CH₃-terminated amorphous SiO₂ (4.1 Si-CH₃ nm⁻²), B atom (in BF2; bonded to 2 F, and to C of the surface) of reacted BF3 (split into CH3BF2 (with CH3 from the slab, with no bond to the surface) and F (on Si)), adsorbed at a surface density of 0.69 × 10¹⁴ per cm² by r2SCAN ΔSCF on r2SCAN+rVV10 geometries (remark: its lab check passed, but had no case like this; one small patch, and a learned potential made the glass; other products may be lower) -> BE(B 1s) relative to E_vac of the surface prior to adsorption (single-line experimental calibration) 198.61 eV
clean RuAl(110), B atom (in B2H4; bonded to 3 H and B, and to Ru of the surface) of reacted B2H6 (split into B2H4 (on Ru) and 2 × H (on Ru)), adsorbed at a surface density of 1.00 × 10¹⁴ per cm² by PBEsol ΔSCF on r2SCAN+rVV10 geometries (remark: its lab check passed, but had no case like this; other products may be lower) -> Fermi-referenced B 1s XPS binding energy calibrated to a single measured peak 188.45 eV
Al₂O₃ (amorphous, 7.2 surface F per nm²), B atom (bonded to 3 F, and to O of the surface) of intact adsorbed BF3, adsorbed at a surface density of 0.90 × 10¹⁴ per cm² by HSE06 ΔSCF on r2SCAN+rVV10 geometries (remark: its lab check passed, but had no case like this; one small patch, and a learned potential made the glass; the surface is metastable, as it has a lower form; a bond of the surface opens) -> BE(B 1s) relative to E_vac of the surface prior to adsorption (single-line experimental calibration) 201.14 eV